## 4H-silicon carbide, Be–O complex (Be_Si–O_i), 4H polytype, charge -1, spin 1/2, on the quasi-cubic site of Si, about Cs symmetry, nucleus: C with 1 O at 1.36 Å and 2 Si at 1.81 Å, with the most spin
r²SCAN on HSE06 geometries results
integrated spin magnetization in the atom's Voronoi volume: 0.677 electrons

## monoclinic HfO2 (P21/c), Lu on Hf's site next to interstitial Li, charge +1, spin 1/2, about C1 symmetry, nucleus: O with 1 Li at 1.80 Å, 2 Hf at 2.05 to 2.16 Å and 1 Lu at 2.21 Å, 2.82 Å from the atom with the most spin
r²SCAN on HSE06 geometries results
integrated spin magnetization in the atom's Voronoi volume: 0.055 electrons

## c-silicon, Au–Ge complex (AuSi–GeSi), charge 0, spin 3/2, about C3v symmetry, nucleus: Ge with 3 Si at 2.38 Å and 1 Au at 2.52 Å, part of the defect, 2.52 Å from the atom with the most spin
DFT-HSE06 results
remark: the ground state is unsure
integrated spin magnetization in the atom's Voronoi volume: 0.303 electrons
local s-channel spin population (PAW-sphere projection): 0.016 electrons
p-orbital spin population in the atom's PAW sphere: 0.153 electrons
d-projected spin magnetization within the atom's PAW sphere: 0.006 electrons

## HZO (Pc, #7), Sc–Sc complex (ScHf–ScHf), polar orthorhombic phase, Hf and Zr in alternate (001) planes, charge -1, spin 1/2, about C1 symmetry, nucleus: Hf with 7 O at 2.03 to 2.28 Å, 4.67 Å from the atom with the most spin
PBEsol on HSE06 geometries results
remark: this charge is never the stable one
integrated spin magnetization in the atom's Voronoi volume: 0.001 electrons